Calculated properties

1. [Ca(NH<sub>3</sub>)(H<sub>2</sub>O)<sub>7</sub>]²⁺(aq), square antiprism, S = 0: B3LYP-D4/C-PCM with 12 explicit outer waters Ca–NH₃ distance (mean) 2.560 Å, ⟨r(Ca–OH2)⟩ 2.521 Å, number of hydrogen bonds accepted from the solute by outer-shell water molecules 13, number of H-bonds accepted by the solute from the outer waters 4